Task: estimate the DFT (r2SCAN) result for Ca2MgPt3 in R-3m.
Answer: incompressibility 108 GPa

Q: What does DFT (r2SCAN) give for Sc2ZrPt9 in P4/mmm?
A: The incompressibility is 226 GPa.

Task: estimate the DFT (r2SCAN) result for CaNi2GeAs in I4mm.
Answer: incompressibility 98 GPa

Task: estimate the DFT (r2SCAN) result for V4Mo3Cr2 in C2/m.
Answer: incompressibility 237 GPa

Task: estimate the DFT (r2SCAN) result for MoCoSi in Pnma.
Answer: incompressibility 250 GPa

Q: What does DFT (r2SCAN) give for Y2Ge5 in Pmmn?
A: The incompressibility is 80 GPa.

Q: What does DFT (r2SCAN) give for Sr5Pd2Ga in I4/mcm?
A: The incompressibility is 30 GPa.

Q: What does DFT (r2SCAN) give for V6CrCo in Pm-3?
A: The incompressibility is 196 GPa.

Task: estimate the r2SCAN+rVV10 result for Tl3Cd2I7 in Pbam.
Answer: incompressibility 17 GPa

Task: estimate the r2SCAN+rVV10 result for ordered Cd0.8Zn0.2Te in R3m.
Answer: incompressibility 44 GPa

Q: What does r2SCAN+rVV10 give for BaCaAsF in P4/nmm?
A: The incompressibility is 39 GPa.

Task: estimate the r2SCAN+rVV10 result for beta-gold monoselenide.
Answer: incompressibility 33 GPa